{"compound": "single Cu adatom on the Mo_0.75Ti_0.25 top layer of Mo(110)", "method": "DFT (PBEsol)", "remark": "the same calculation in r2SCAN+rVV10 missed its lab check on metal adatoms; the added element's arrangement is assumed", "E_ad, free-atom reference (negative for exothermic adsorption) [eV]": -3.810}
{"compound": "ZrCp(NMe2)3 adsorbed on 4H-SiC(0001), with one OH on each top Si atom", "system": "intact molecule, surface coverage 1.02 nm^-2", "method": "ωB97M-V//r²SCAN+rVV10", "remark": "not checked against measurements; an idealized termination", "E_ad (negative values indicate attraction to the surface) [eV]": -0.94}
{"compound": "amorphous oxide of In and Zn in the atomic ratio 1:3", "system": "O atom (bonded to 4 Zn; 3.77 Å from the defect) at interstitial H (charge -1; as a hydroxyl; nearest metals Zn at 2.2 Å, In at 2.4 Å, Zn at 2.5 Å, In at 2.6 Å and Zn at 2.6 Å)", "method": "r2SCAN meta-GGA", "remark": "not checked against measurements; a learned potential made the glass; it may ionize in a larger cell; metals trap two of the electrons, and in HSE06 such forms are almost never as stable as charge +1; includes a lasting rearrangement of the glass; without the cell's charged background, about 0.2 eV higher per unit of positive charge; with the core hole its sign may differ", "initial-state contribution to the O 1s binding energy shift from the average over O atoms in the defect-free film [eV]": -0.17, "initial-state chemical shift of the O 1s XPS binding energy from the same atom's defect-free value [eV]": 0.53}
{"compound": "single In atom on a freestanding h-BN monolayer with a tetravacancy made by removing one nitrogen atom and its three nearest neighbours", "method": "r²SCAN+rVV10", "remark": "not checked against measurements; the atom falls into the opening, which then holds it; leaving the opening costs more", "energy barrier for passing through the monolayer from the landing site [eV]": 0.00}
{"compound": "reaction of adsorbed NH3 with adsorbed F to form adsorbed NH2 and adsorbed HF on the (110) surface of CsCl-structured RuSi terminated by both Ru and Si", "method": "rev-vdW-DF2", "remark": "this method missed its lab check", "barrier height from the separately adsorbed reactants [eV]": 1.47}
{"compound": "HBr-covered rutile TiO2(110) (7.8 HBr/nm², initially bare)", "system": "removal of one surface atom as TiBr4(g), in-plane supercell area: 1.15 nm2", "method": "HSE06//r²SCAN+rVV10", "remark": "not checked against measurements; an upper bound; sensitive to the slab's thickness", "energy of removal at the most favourable site found, using surface ligands where any are needed [eV]": 0.88}
{"compound": "zinc blende GaN with Mg on 8.33% of the cation sites and Ti on 8.33% of the cation sites", "system": "stress-free, one quasi-random Ga40Mg4Ti4N48 cell", "method": "DFT (PBEsol)", "remark": "not checked against measurements", "lattice parameter a [Å]": 4.521}
{"compound": "heavily doped Si (Fd-3m) with Sb substituting for 0.463% of the host atoms (2.3×10²⁰ cm⁻³)", "system": "periodic dopants in charge state q = 0, undoped lattice parameters from r2SCAN, w/o SOC", "method": "LAK on r²SCAN geometries", "remark": "not checked against measurements", "Fermi energy E_F above the conduction-band minimum (CBM) [eV]": 0.114}